Simulation summary

transition-state theory on HSE06-D3(BJ)//r2SCAN+rVV10 gives the etch step (*N)2SiF2 + HCl(g) → (*N)SiClF2 + *NH (HCl breaking the Si-N back bond; once the site has reacted with 1 HF) on amorphous Si₃N₄ slab bearing 4.3 NH₂ and 4.3 NH per square nanometer of surface (1.16 nm² slab cell, reaction at the Si with starting bonds of 1.59 and 1.61 Å to F and 1.73 and 1.75 Å to N, of which the 1.73 Å one is cleaved) (remark: r2SCAN+rVV10 missed its lab check on barriers; a higher saddle may lie on the way; a proton is already shared or passed in the adsorbed state; its edge-sharing tetrahedra may be unusually reactive; one patch of a glass that a learned potential made; one site of one small amorphous model; the surface is metastable, as it has a lower form) a common logarithm of the rate coefficient in s⁻¹ for crossing the barrier from the adsorbed state at 25 °C of -19.6, a common logarithm of the rate coefficient in s⁻¹ for crossing the barrier from the adsorbed state at 250 °C of -6.0 and a common logarithm of the rate coefficient in s⁻¹ for crossing the barrier from the adsorbed state at 600 °C of 1.3.
transition-state theory on rev-vdW-DF2//r2SCAN+rVV10 predicts that the reaction CH3* → CH2* + H* (decomposition of an adsorbed fragment; the group's H moves to a surface Si atom that is bonded to its site, and its C atom bonds to a surface Si atom that is bonded to its site) at neighbouring atoms of two dimers in one row (Si-CH3 and Si-H) on otherwise clean Si(001)-2×1 (2.36 nm² cell) (remark: r2SCAN+rVV10 missed its lab check on barriers; a state with two lone dangling bonds may have a lower, spin-polarized form) has a barrier-crossing rate constant at 400 °C expressed as log10(k/s⁻¹) of 1.0, a barrier-crossing rate constant at 600 °C expressed as log10(k/s⁻¹) of 3.7, a barrier-crossing rate constant at 800 °C expressed as log10(k/s⁻¹) of 5.4 and a barrier-crossing rate constant at 1000 °C expressed as log10(k/s⁻¹) of 6.6.
transition-state theory on rev-vdW-DF2//r2SCAN+rVV10 predicts that the reaction O-Hf(NEtMe)3* + iPrOH → O-Hf(NEtMe)2(OiPr)* + HNEtMe (co-reactant's ligand exchange; following O-H* + Hf(NEtMe)4 → O-Hf(NEtMe)3* + HNEtMe; the grafted Hf is bonded to one O and one OH of the surface) on silanol-terminated SiO₂(101) in the α-cristobalite structure, α_OH = 4.9 OH/nm² (single silanols only) (A = 1.63 nm² per surface cell) (remark: r2SCAN+rVV10 missed its lab check on barriers; the products lie above the transition state) has a log10 of the rate coefficient in s⁻¹ for crossing the barrier out of the adsorbed state at 100 °C of 9.6, a log10 of the rate coefficient in s⁻¹ for crossing the barrier out of the adsorbed state at 200 °C of 10.2, a log10 of the rate coefficient in s⁻¹ for crossing the barrier out of the adsorbed state at 300 °C of 10.7 and a log10 of the rate coefficient in s⁻¹ for crossing the barrier out of the adsorbed state at 400 °C of 11.0.
transition-state theory on HSE06-D3(BJ)//r2SCAN+rVV10 gives the reaction F* + H* → HF(g) (recombinative desorption) at the two atoms of one dimer (Si-F and Ge-H) on otherwise Cl-covered Si(001)-2×1 (2.36 nm² cell) (remark: r2SCAN+rVV10 missed its lab check on barriers; the products lie above the transition state) a barrier-crossing rate constant at 400 °C expressed as log10(k/s⁻¹) of -4.8, a barrier-crossing rate constant at 600 °C expressed as log10(k/s⁻¹) of -0.7, a barrier-crossing rate constant at 800 °C expressed as log10(k/s⁻¹) of 2.0 and a barrier-crossing rate constant at 1000 °C expressed as log10(k/s⁻¹) of 3.7.
transition-state theory on HSE06-D3(BJ)//r2SCAN+rVV10 gives the reaction Si2H5* → SiH2* + SiH3* (decomposition of an adsorbed fragment; the group's SiH3 moves to a surface Ge atom that is bonded to its site, and its Si atom bonds to a surface Ge atom that is bonded to its site) at neighbouring atoms of two dimers in one row (Ge-Si2H5 and Ge-H) on otherwise clean Ge(001)-2×1 (2.56 nm² cell) (remark: r2SCAN+rVV10 missed its lab check on barriers; a state with two lone dangling bonds may have a lower, spin-polarized form) a decadic logarithm of the kinetic constant for passing over the barrier, k in s⁻¹, at 300 °C of 8.2, a decadic logarithm of the kinetic constant for passing over the barrier, k in s⁻¹, at 400 °C of 8.9 and a decadic logarithm of the kinetic constant for passing over the barrier, k in s⁻¹, at 500 °C of 9.4.